Within r2SCAN meta-GGA, Bi4Ni4Ti3 (No. 121) is found to have an average phonon frequency of the Ti atoms of 217 cm⁻¹, an average phonon frequency of the Ni atoms of 200 cm⁻¹ and an average phonon frequency of the Bi atoms of 105 cm⁻¹.